Computed values

Within r2SCAN+rVV10, the band of the up-and-down vibration of H bonded to three Cu (one mode per cell) at the reacting site after the step EtSH → SEt* + H* (EtSH dissociates at a bond to H) on bare Cu(111) (0.9 nm² cell) (remark: not checked against measurements; the product may have lower forms) is found to have an IR band intensity per simulation cell (electric field along the surface normal) of 0.6 km/mol.
Within r2SCAN+rVV10, a gain peak (mostly the O-H stretch of hydrogen-bonded OH bonded to Si) in the infrared difference spectrum (after less before, reacting groups only, field normal to the surface, 20 cm-1 line width) of the step O-SiMe3* + InMe3 → O-InMe2* + SiMe4 (earlier: SiMe3(NMe2) binds at O-H and loses NMe2 as HNMe2) on α-cristobalite SiO2(101) slab bearing 4.9 single silanols (≡Si-OH) per square nanometer of surface (in-plane cell area of 1.6 nm²) (remark: such values missed their lab check in r2SCAN+rVV10; the product may have lower forms) is found to have a harmonic normal-mode frequency of 3484 cm⁻¹.
Within r2SCAN on r2SCAN+rVV10 geometries, a C atom (in C2H5; bonded to 3 H and C) of reacted GaEt3 (split into C4H10ClGa (with Cl from the slab, on Cl) and C2H5 (on Ge)) on Si0.5Ge0.5(100)-(2×1):Cl with one Cl per dimer atom (surface coverage 0.82 nm⁻²) (remark: one random arrangement of the alloy; other products may be lower) is found to have a ground-state Bader charge of C of -0.03 e, a C Bader charge (core-hole state, incl. hole charge) of -1.12 e and a gain in QTAIM electron population of the adsorbate due to the core hole (exaggerates the charge transfer) of 0.25.
Within PBEsol ΔSCF on r2SCAN+rVV10 geometries, a Cl atom (in Cl3W; bonded to W) of reacted WCl6 (split into Cl3W (on Si and Ti) and 3 × Cl (on Ti)) on bare C54-TiSi2(001) (coverage 0.64 per nm²) (remark: its lab check passed, but had no case like this; the thin slab distorts; the surface is metastable, as it has a lower form; other products may be lower; a charge-transfer final state, so the main line may lie higher) is found to have a Cl 2p3/2 BE (vs. EF, one-point calibration to experiment) of 197.88 eV.